Computed values

1. Si on C's site near the interface of nitrided SiO2 on the polar faces of 4H-SiC, 3.1 Å into the 4H-SiC from interface 2, the C face, (000-1), of 4H-SiC against nitrided SiO2, at a site bonded to 4 Si: HISS (remark: one site in one model; a metastable level in HSE06; the same calculation in HSE06 missed its lab check) defect level (0/-1) above E_V of 4H-SiC 3.55 eV, defect level (-1/-2) above E_V of 4H-SiC 2.79 eV